Computed values

- 3C-SiC, Si vacancy (VSi), total magnetization (μB): 2 for q = 0, 3 for q = -1, metastable minimum for q = 0: r2SCAN (remark: may be a broken-symmetry spin state; such energies were too low in their lab check) vertical emission energy if radiative (electron capture at charge 0) 0.59 eV, vertical photoionization energy (electron release from charge -1) 1.01 eV, vertical emission energy if radiative (hole capture at charge -1) 0.71 eV, vertical photoionization energy (hole release from charge 0) 1.13 eV